Computed values

AsIn₃P₂ [No. 186] was studied in TM, where its mean electron mass equals 0.04 electron masses.